DFT results

PET-MAD-S 1.6 (machine-learned potential) predicts that hexagonal CaRh3SiGe (space group P-6m2, no. 187) has an elastic constant C44 of 88.65 GPa, a Poisson's ratio (Hill average) of 0.250, a longitudinal speed of sound in a polycrystal of 5.982 km/s, a transverse speed of sound in a polycrystal of 3.453 km/s and an elastic Debye temperature of 447.3 K.